Computed values

## NH2/H-terminated Si(100)-(2×1) (one of each per dimer, all NH2 on the same side of the dimer row), band of the wag of NH2 bonded to Si (mixed with the Si-N stretch of NH2 bonded to Si; 2 modes per cell) at the reacting site after the step N-H* + HfCl4 → N-HfCl3* + HCl, supercell cross-section 1.2 nm²
r²SCAN+rVV10 results
remark: the product may have lower forms
contribution of the assigned motion to the band: 59 %

## amorphous SiO2 with 4.1 OH/nm², band of the bend of OH bonded to Si (mixed with the Si-O stretch of OH bonded to Si; motion of the slab's own bonds; the higher in wavenumber of 2 such; 2 modes per cell) at the reacting site before the step O-H* + O-SiCl3* → (O)2SiCl2* + HCl (earlier: SiCl4 binds at O-H and loses Cl as HCl), supercell cross-section 1.5 nm²
r²SCAN+rVV10 results
remark: one small patch, and a learned potential made the glass
contribution of the assigned motion to the band: 46 %